Calculated properties

At the hybrid DFT (HSE06) level, a neutral Ag antisite on the Y site (AgY) in AgGa9Y2 (P4/mmm, no. 123) (24-site supercell) shows a density of states within about 0.4 eV of the Fermi energy of 0.300 states/eV per atom. At the BEEF-vdW level, Sr replacing Ba (SrBa) in AuBa6Pt2 (P-31m, no. 162) (1 in every 18 substituted) shows a density of states within about 0.4 eV of the Fermi energy of 0.722 states/eV per atom. At the r2SCAN+D3(BJ)+SOC level, HfN4TiZr2 (P4mm, no. 99) shows a density of states within about 0.4 eV of the Fermi energy of 0.367 states/eV per atom. According to DFT (r2SCAN), a neutral Se vacancy defect (VSe) (site 1 of 2) in Pt2S2SeTe (P3m1, no. 156) (36-site supercell) has a density of states within about 0.4 eV of the Fermi energy of 0.245 states/eV per atom. According to OFR2, a neutral Mo vacancy defect (VMo) (site 2 of 3) in C3Mo3TaW2 (Cm, no. 8) (27-site supercell) has a density of states within about 0.4 eV of the Fermi energy of 0.432 states/eV per atom. At the DFT-PBEsol level, Re replacing Hf (ReHf) in B1 HfN (1 in every 16 substituted) shows a density of states within about 0.4 eV of the Fermi energy of 0.312 states/eV per atom. According to r2SCAN+D3(BJ), B replacing C (BC) in C4NbTi4 (I4/m, no. 87) (1 in every 16 substituted) has a density of states within about 0.4 eV of the Fermi energy of 0.360 states/eV per atom. At the HISS level, a neutral Ni vacancy (5-fold site) in Ni5Si3 (P63/mcm) (32-atom cell) (remark: doubtful: the average over energy may be far from the value at the Fermi level itself, and can even change the other way) shows a density of states within about 0.4 eV of the Fermi energy of 0.234 states/eV per atom. According to hybrid DFT (HSE06), linzhiite (FeSi2) has a density of states within about 0.4 eV of the Fermi energy of 0.261 states/eV per atom. At the r2SCAN+rVV10 level, Co replacing Pt (CoPt) in AuLa2PtZn4 (Amm2, no. 38) (1 in every 4 substituted) shows a density of states within about 0.4 eV of the Fermi energy of 0.516 states/eV per atom. According to hybrid DFT (HSE06), Cd substituting for Al in Sc2Co3Al (R-3m) (1 in 4) (remark: doubtful: the cells may be in different spin or electronic states, so their differences needn't come from the stated change) has a density of states within about 0.4 eV of the Fermi energy of 0.482 states/eV per atom. According to BEEF-vdW, boron carbide (B13C2) has a density of states within about 0.4 eV of the Fermi energy of 0.224 states/eV per atom. At the DFT-PBEsol level, Ge4InNi3Y2 (P-4m2, no. 115) shows a density of states within about 0.4 eV of the Fermi energy of 0.375 states/eV per atom. According to DFT (r2SCAN), a neutral Ru vacancy defect (VRu) in LiO6RuSr2 (Fm-3m, no. 225) (40-site supercell) has a density of states within about 0.4 eV of the Fermi energy of 0.599 states/eV per atom. According to mBEEF, Pt7Ti (C2/m, no. 12) has a density of states within about 0.4 eV of the Fermi energy of 0.806 states/eV per atom. At the DFT-PBEsol level, P6Sc5Zr (C2/m, no. 12) shows a density of states within about 0.4 eV of the Fermi energy of 0.198 states/eV per atom, a G_VRH of 72.81 GPa, a VRH-averaged elastic modulus E of 179.3 GPa, an isotropic Poisson ratio (VRH) of 0.232, an isotropic aggregate VP of 7.351 km s⁻¹ and a shear sound speed (polycrystalline) of 4.345 km s⁻¹. According to rMS-RPBEl, CuMn3O4 (Fmmm, no. 69) has a density of states within about 0.4 eV of the Fermi energy of 0.315 states/eV per atom, a spin polarization ratio near the Fermi energy of -17.29 % and a maximum local spin moment of 3.257 μB. At the DFT (r2SCAN) level, a neutral Pt vacancy defect (VPt) (site 1 of 3) in CaGa3Pt4Sr2 (P-4m2, no. 115) (30-site supercell) shows a density of states within about 0.4 eV of the Fermi energy of 0.458 states/eV per atom. At the DFT (r2SCAN) level, Mo3ReS7Te (Pm, no. 6) shows a density of states within about 0.4 eV of the Fermi energy of 0.242 states/eV per atom, a spin polarization ratio near the Fermi energy of 11.10 % and a maximum local spin moment of 0.301 μB. At the rVV10 level, P replacing Se (PSe) (next to 3 Zr) in PtSe2Te2Zr (P3m1, no. 156) (1 in every 8 substituted) shows a density of states within about 0.4 eV of the Fermi energy of 0.239 states/eV per atom. At the r2SCAN+rVV10 level, Li3SrNb4O12 (Im-3) shows a density of states within about 0.4 eV of the Fermi energy of 0.147 states/eV per atom. At the hybrid DFT (HSE06) level, a neutral Hf vacancy defect (VHf) (site 2 of 2) in AlC3Hf2Ta (R3m, no. 160) (28-site supercell) shows a density of states within about 0.4 eV of the Fermi energy of 0.298 states/eV per atom. According to WC, CrRu8 (I4/mmm, no. 139) has a density of states within about 0.4 eV of the Fermi energy of 1.151 states/eV per atom. According to BEEF-vdW, RhZn4Zr5 (P4/mmm, no. 123) has a density of states within about 0.4 eV of the Fermi energy of 0.628 states/eV per atom. According to hybrid DFT (HSE06), Al replacing Sn (AlSn) (site 2 of 3) in IrLa2Sn8 (Cmmm, no. 65) (1 in every 24 substituted) has a density of states within about 0.4 eV of the Fermi energy of 0.318 states/eV per atom. At the DFT (r2SCAN) level, a neutral Nb vacancy defect (VNb) (5-fold site) in CHf2N2Nb2 (Imm2, no. 44) (35-site supercell) shows a density of states within about 0.4 eV of the Fermi energy of 0.435 states/eV per atom. At the DFT-PBEsol level, a neutral Ga vacancy (site 1 of 4) in Ga4Al4N7As (Cm) (32-atom cell) (remark: doubtful: a missing or small moment may come from starting with too little spin, or none) shows a density of states within about 0.4 eV of the Fermi energy of 0.160 states/eV per atom. At the DFT (LDA) level, Nb2V3Fe (P63/mmc) shows a density of states within about 0.4 eV of the Fermi energy of 1.041 states/eV per atom. At the LAK level, Pb2Rh (I4/mcm, no. 140) shows a density of states within about 0.4 eV of the Fermi energy of 0.540 states/eV per atom. At the AM05 level, a neutral Bi vacancy defect (VBi) in BiHfTi (Pnma, no. 62) (24-site supercell) shows a density of states within about 0.4 eV of the Fermi energy of 0.942 states/eV per atom. According to HISS, a neutral In vacancy defect (VIn) (site 3 of 3) in In5LaRh6 (Cmmm, no. 65) (36-site supercell) has a density of states within about 0.4 eV of the Fermi energy of 0.244 states/eV per atom. According to HISS, Pt replacing Pd (PtPd) in Ir2PdZn4 (I4/mmm, no. 139) (1 in every 4 substituted) has a density of states within about 0.4 eV of the Fermi energy of 0.138 states/eV per atom.